First-principles data

We ran transition-state theory on r2SCAN+rVV10 on the reaction N-H* + SiH3(NSi2H6) → N-SiH2(NSi2H6)* + H2 (first ligand exchange) on β-Si₃N₄(0001) with 6.0 surface NH₂ and 6.0 surface NH species per square nanometre (1.50 nm² cell) (remark: this method missed its lab check on barriers) and found that its log10 of the rate constant of crossing the barrier in s⁻¹ (from the adsorbed state, 300 °C) is 1.7 and its log10 of the rate constant of crossing the barrier in s⁻¹ (from the adsorbed state, 400 °C) is 3.0. When an Au substitutional on Co in B20 CoSi is calculated with RPBE (remark: not checked against measurements), the relaxation volume is 9.9 Å³, the slope of the formation energy with tensile biaxial strain in the (001) plane is -156 meV/% and the slope of the formation energy with tensile strain under uniaxial stress along [100] is -56 meV/%. We ran r2SCAN-D4/SMD//B3LYP-D4 on acid attack by aqueous H₃O⁺ on the silicon nitride model cluster Si(OH)₃-NH₂ with hydrolysis of its Si–N bond (3 further explicit waters, etchant at 1 mol/L, associative path) (remark: this method missed its lab check; the change with temperature is unreliable; ωB97M-V's Si-N barriers are far below those from measured etch rates) and found that its log10 of the Eyring rate per bond in s⁻¹ (80 °C, 1 mol/L of etchant) is 9.2 and its log10 of the Eyring rate per bond in s⁻¹ (160 °C, 1 mol/L of etchant) is 8.6. We ran r2SCAN ΔSCF on r2SCAN+rVV10 geometries on a surface O atom (bonded to H and 2 Al; donating an H bond to O; 2.5 Å below the adsorbate-free surface's top heavy atom) beside intact adsorbed SiHCl3 on OH-terminated amorphous Al₂O₃ (7.2 OH nm⁻²) (coverage 0.90 per nm²) (remark: its lab check passed, but had no case like this; one small patch, and a learned potential made the glass; the surface is metastable, as it has a lower form; at best metastable, as a reacted form is lower; a bond of the surface opens) and found that its core-level O 1s binding energy (from the vacuum level of the adsorbate-free surface, calibrated to one measured line) is 537.93 eV, its core-level O 1s binding-energy shift (relative to the substrate's own line) is 1.90 eV, its initial-state part of the O 1s shift (relative to the substrate's own line) is 1.39 eV and its final-state (screening) part of the O 1s shift (relative to the substrate's own line) is 0.51 eV.